DFT results

Calculations on NbPd₂Ag (P4/mmm, no. 123) with DFT-r2SCAN yield a reflectance at a wavelength of 450 nm of 49 %, a reflectance at a wavelength of 550 nm of 55 %, a reflectance at a wavelength of 633 nm of 57 % and a reflectance at a wavelength of 650 nm of 58 %.
With DFT-r2SCAN, we obtain for Ba₂RhZrO₆ (Fm-3m, no. 225) a reflectance at a wavelength of 450 nm of 17 %, a reflectance at a wavelength of 550 nm of 15 %, a reflectance at a wavelength of 633 nm of 18 % and a reflectance at a wavelength of 650 nm of 18 %.
With DFT-r2SCAN, we obtain for Sc₄NS₂ (Cmmm, no. 65) a reflectance at a wavelength of 450 nm of 37 %, a reflectance at a wavelength of 550 nm of 41 %, a reflectance at a wavelength of 633 nm of 46 % and a reflectance at a wavelength of 650 nm of 48 %.
Calculations on NiPd₃Zn₄ (I4/mmm, no. 139) with DFT-r2SCAN yield a reflectance at a wavelength of 450 nm of 50 %, a reflectance at a wavelength of 550 nm of 58 %, a reflectance at a wavelength of 633 nm of 61 % and a reflectance at a wavelength of 650 nm of 61 %.
Calculations on B20 TcSi with DFT-r2SCAN yield a reflectance at a wavelength of 450 nm of 47 %, a reflectance at a wavelength of 550 nm of 51 %, a reflectance at a wavelength of 633 nm of 49 % and a reflectance at a wavelength of 650 nm of 50 %.
Calculations on Zr₂Ti₃Rh (R-3m, no. 166) with DFT-r2SCAN yield a reflectance at a wavelength of 450 nm of 56 %, a reflectance at a wavelength of 550 nm of 58 %, a reflectance at a wavelength of 633 nm of 62 % and a reflectance at a wavelength of 650 nm of 62 %.
With DFT-r2SCAN, we obtain for HfZrIrCu (F-43m, no. 216) a reflectance at a wavelength of 450 nm of 28 %, a reflectance at a wavelength of 550 nm of 43 %, a reflectance at a wavelength of 633 nm of 57 % and a reflectance at a wavelength of 650 nm of 59 %.
Calculations on Co2Ni3 (R-3m) with DFT-r2SCAN yield a reflectance at a wavelength of 450 nm of 65 %, a reflectance at a wavelength of 550 nm of 63 %, a reflectance at a wavelength of 633 nm of 66 % and a reflectance at a wavelength of 650 nm of 67 %.
With DFT-r2SCAN, we obtain for La₂PtAuZn₄ (Amm2, no. 38) a reflectance at a wavelength of 450 nm of 52 %, a reflectance at a wavelength of 550 nm of 56 %, a reflectance at a wavelength of 633 nm of 54 % and a reflectance at a wavelength of 650 nm of 54 %.
With DFT-r2SCAN, we obtain for PaSiB (P-6m2) a reflectance at a wavelength of 450 nm of 48 %, a reflectance at a wavelength of 550 nm of 47 %, a reflectance at a wavelength of 633 nm of 48 % and a reflectance at a wavelength of 650 nm of 49 %.
Calculations on Sr₄InSi₃ (Pmm2, no. 25) with DFT-r2SCAN yield a reflectance at a wavelength of 450 nm of 42 %, a reflectance at a wavelength of 550 nm of 41 %, a reflectance at a wavelength of 633 nm of 38 % and a reflectance at a wavelength of 650 nm of 37 %.
With DFT-r2SCAN, we obtain for Ag5BrCl5 (C2/m) a reflectance at a wavelength of 450 nm of 10 %, a reflectance at a wavelength of 550 nm of 7 %, a reflectance at a wavelength of 633 nm of 5 % and a reflectance at a wavelength of 650 nm of 4 %.
Calculations on Rh₆Zn₅B (Immm, no. 71) with DFT-r2SCAN yield a reflectance at a wavelength of 450 nm of 49 %, a reflectance at a wavelength of 550 nm of 51 %, a reflectance at a wavelength of 633 nm of 49 % and a reflectance at a wavelength of 650 nm of 49 %.
Calculations on LaCu4In8 (I4/mmm) with DFT-r2SCAN yield a reflectance at a wavelength of 450 nm of 71 %, a reflectance at a wavelength of 550 nm of 71 %, a reflectance at a wavelength of 633 nm of 74 % and a reflectance at a wavelength of 650 nm of 74 %.
Calculations on Cu₁₅Ga (P4/mmm, no. 123) with DFT-r2SCAN yield a reflectance at a wavelength of 450 nm of 57 %, a reflectance at a wavelength of 550 nm of 68 %, a reflectance at a wavelength of 633 nm of 77 % and a reflectance at a wavelength of 650 nm of 79 %.
With r²SCAN+rVV10, we obtain for Sr3YS4 (Cmmm) a reflectance at a wavelength of 450 nm of 10 %, a reflectance at a wavelength of 550 nm of 6 %, a reflectance at a wavelength of 633 nm of 3 % and a reflectance at a wavelength of 650 nm of 3 %.